Simulation summary

formula & space group & functional & remark & formation energy per atom [eV atom⁻¹] & experiment \\
\hline
WRuIrCo & No. 47 & PW91 & doubtful: it includes the strain energy of another functional's geometry & -0.14 & - \\
BiSb2Se3 & No. 156 & revPBE+D3(BJ) & doubtful: it includes the strain energy of another functional's geometry & -0.28 & - \\
As2SeTe2 & No. 166 & PBE+D3(BJ) & - & -0.07 & - \\
LiInSe2 (lithium indium selenide) & No. 156 & PBEsol & - & -0.77 & - \\
Nb3CN2 & No. 38 & PBEsol & - & -0.99 & - \\
Hf2TaC3 & No. 71 & LAK & doubtful: it includes the strain energy of another functional's geometry & -0.97 & - \\
ordered In0.4Al0.6P0.4As0.6 & No. 160 & MACE-MPA-0 (machine-learned potential) & - & -0.38 & - \\
ordered Ga0.5Al0.5Sb0.75As0.25 & No. 160 & TPSS & doubtful: it includes the strain energy of another functional's geometry & -0.16 & - \\
RuNi3SiGe3 & No. 6 & optB86b-vdW & doubtful: it includes the strain energy of another functional's geometry & -0.36 & - \\
ordered Pd2Ge0.5Si0.5 & No. 187 & vdW-DF-C09 & doubtful: it includes the strain energy of another functional's geometry & -0.46 & - \\
NbVSi2 & Immm & PET-MAD-S 1.6 (machine-learned potential) & - & -0.27 & - \\
Mo2TiSe6 & No. 164 & rev-vdW-DF2 & - & -0.67 & - \\
LuYAl2O6 & No. 164 & PBE & - & -3.20 & - \\
KV4Ni3O12 & No. 148 & PBE+U & - & -1.98 & - \\
GeScSbTe4 & No. 160 & rev-vdW-DF2 & - & -0.37 & - \\
In7Bi & No. 187 & PET-MAD-S 1.6 (machine-learned potential) & - & 0.03 & - \\
MnCoS & No. 215 & BLYP & doubtful: it includes the strain energy of another functional's geometry & 0.16 & - \\
B2 osmium monosilicide & - & LDA & - & -0.39 & OsSi (P213): formation enthalpy = -65.2 kJ/mol (298 K) \\
MoTiC2 & No. 156 & PET-OMAD-S (machine-learned potential) & - & -0.10 & - \\
ordered SrZr0.5Ti0.5O3 & No. 123 & PBE & doubtful: it includes the strain energy of another functional's geometry & -3.18 & - \\
FeSnVO6 & No. 102 & PBE+U & - & -2.00 & - \\
HfZrSe4 & P21/m & SevenNet-l3i5 (machine-learned potential) & - & -1.26 & - \\
L10 PdZn & No. 123 & MACE-MPA-0 (machine-learned potential) & - & -0.57 & - \\
WC-type MoN & P-6m2 & PW91 & - & -0.35 & MoN (phase not stated): formation enthalpy = -70 kJ/mol \\